First-principles data

CaPb2Br6 (#12), freestanding sheet, 2-layer | GLLB-SC | calculated minimum direct band gap 5.493 eV
Nb6SeS (#200) | revTPSS | N(E) within ~0.4 eV of EF 0.557 states/eV per atom
Ca3YZr2N6, (010)-oriented film, t_film ≈ 10 Å, surface ∥ parent {11-20}_hex, Sr replacing the outermost Ca | GGA-PBEsol | work function φ 3.4 eV
WO3 (P-421m), Mg substituting for W, 1 in 8 | r2SCAN meta-GGA | calculated widest gap in the density of states around EF 0.807 eV | calculated highest occupied to lowest unoccupied eigenvalue gap 0.068 eV; vs expt.: WO3 (P21/c): band gap 2.6 eV (n-type)
Fe7GaAl4 (#164), (10-10)-oriented surface, d_slab = 10.5 Å | DFT-LDA (remark: doubtful: it includes the strain energy of another functional's geometry) | specific surface energy 2.7 J m⁻²
Mg3Y3PtPd2 (#189), (10-10)-oriented surface, d_slab = 19.0 Å | HSE06 hybrid DFT | N(E) within ~0.2 eV of EF 0.630 states/eV per atom
tetragonal GdNbO4 | HISS | largest atomic spin magnetic moment 6.944 μ_B
Hf3Pd3Bi2Sb (#174) | GGA-PBEsol | ΔEf -0.4 eV per atom
Pd2InSb (#14), (001)-oriented surface, d_slab = 6.1 Å | HSE06 hybrid DFT | work function φ 4.3 eV
Y2Pd3RhGe4 (#115), neutral palladium-on-germanium antisite defect (Pd_Ge) (site 2 of 3), supercell size: 40 atoms, reference: pure elements | r2SCAN+D3(BJ)-ATM | formation energy -0.3 eV
NiCuAl (#107), neutral copper vacancy (V_Cu), simulation box of 27 atoms | r2SCAN meta-GGA | mean outward displacement of first-shell atoms from the defect site -0.013 Å | maximum atomic displacement in the host lattice 0.501 Å
Y6Al2C (#225), (111)-oriented surface, d_slab = 11.1 Å | GGA-PBEsol | specific surface energy 1.1 J m⁻²
MgTe (#160), bismuth-on-tellurium substitution (Bi_Te) (site 1 of 3), 1 out of 21 | HSE06 hybrid DFT | cell length a 4.599 Å | unit-cell parameter c 33.38 Å | average of the 4 shortest interatomic distances from the doping site 2.909 Å | relative change in volume per atom 0.631 %
Sr2PtZn3Ge4 (#115), neutral zinc vacancy (V_Zn) (5-fold site), supercell size: 30 atoms, reference: pure elements | r2SCAN meta-GGA (remark: doubtful) | formation energy 0.8 eV
Ga9TeSe5S3 (#157), middle dopant pair | rVV10 (remark: doubtful: the reference from which the result counts may be unsound) | pair binding energy (negative = bound) -0.030 eV
NaIn2BiI6 (#146), neutral iodine vacancy (V_I) (site 1 of 2), simulation box of 30 atoms | r2SCAN+rVV10 | net spin magnetization integrated over the cell 1 μ_B | largest atomic spin magnetic moment 0.476 μ_B
TaV2N (#12), (001)-oriented surface, d_slab = 11.3 Å | HLE17 (remark: doubtful) | magnetization M 0.4 μB per atom
MnF2 (#60), aluminum-on-manganese substitution (Al_Mn), 1 out of 8 | GGA-PBEsol (remark: doubtful: the moment doesn't fit the electron count, so bands are partly filled on this k-mesh) | net spin magnetization integrated over the cell 4.469 μ_B | largest atomic spin magnetic moment 4.281 μ_B
Ca3PdCu, (010)-oriented film, thickness: approx. 8 Å, indexing: ordered cell | WC | N(E) within ~0.2 eV of EF 0.539 states/eV per atom
Hf6CN5 (#65) | PET-MAD-S 1.6 (machine-learned potential) | cell volume per atom 12 Å³/atom
Na2UI6 (#148), freestanding sheet, 1L nanosheet | r2SCAN+SOC | ionisation energy 6.0 eV
Al3Ga2N3As2 (#5) | DFT-LDA (remark: doubtful: it includes the strain energy of another functional's geometry) | mixing enthalpy with respect to C2 Ga5N3As2 and C2 Al5N3As2 40.36 meV atom⁻¹
CaAsP2 (P-1) | PET-OMAD-S (machine-learned potential) | cell volume per atom 21 Å³/atom
ZnIn2S4 (P-42m) | PET-OMat-S (machine-learned potential) | G_VRH 21.95 GPa | E_Hill 55.82 GPa | second-order elastic constant C11 59.99 GPa | second-order elastic constant C12 31.81 GPa | second-order elastic constant C13 32.39 GPa | second-order elastic constant C33 53.81 GPa